First-principles data

- ZnIn2CrO6 (P1): HSE06 size of the largest magnetic moment inside any chromium atomic sphere 1.69 μB